Calculated properties

## In2Ga2P3As (No. 156)
r²SCAN+D3(BJ) results
remark: doubtful: it includes the strain energy of another functional's geometry
ΔHf: -0.36 eV atom⁻¹

## In2AlN2As (No. 8)
r²SCAN results
ΔHf: -0.39 eV atom⁻¹

## CoAg2Cu2Al5 (No. 8)
PET-OMat-S (machine-learned potential) results
ΔHf: -0.18 eV atom⁻¹

## Mg2ZrCu (No. 139)
LAK results
remark: doubtful: it includes the strain energy of another functional's geometry
ΔHf: -0.07 eV atom⁻¹

## Zr3TiSe8 (No. 65)
PET-OMat-S (machine-learned potential) results
ΔHf: -1.13 eV atom⁻¹

## URh2Si2 (No. 69)
GGA-PBEsol results
ΔHf: -0.81 eV atom⁻¹

## Sc8AsP3Sb4 (I4/mmm)
vdW-DF-C09 results
remark: doubtful: it includes the strain energy of another functional's geometry
ΔHf: -1.18 eV atom⁻¹

## Ru5Cu2Ni (No. 166)
BEEF-vdW results
remark: doubtful: it includes the strain energy of another functional's geometry
ΔHf: 0.42 eV atom⁻¹

## NiGe2SeTe2 (No. 139)
r²SCAN results
remark: not the ground state; doubtful
ΔHf: 0.08 eV atom⁻¹

## LuSc5Se4S4 (No. 2)
MACE-MPA-0 (machine-learned potential) results
ΔHf: -1.86 eV atom⁻¹

## KMgBiI6 (No. 149)
optB88-vdW results
ΔHf: -1.44 eV atom⁻¹

## Sc5GaN6 (No. 123)
r²SCAN results
ΔHf: -1.85 eV atom⁻¹

## Ir2Co2PtAl5 (C2/m)
r²SCAN results
remark: doubtful: it includes the strain energy of another functional's geometry
ΔHf: -0.83 eV atom⁻¹

## Pt7Ge3Si (No. 187)
GAM results
remark: doubtful: it includes the strain energy of another functional's geometry
ΔHf: -0.34 eV atom⁻¹

## YAlC (No. 63)
PET-MAD-S 1.6 (machine-learned potential) results
ΔHf: -0.56 eV atom⁻¹

## CH7P7Se4 (Pc)
r²SCAN+D3(BJ) results
ΔHf: 0.12 eV atom⁻¹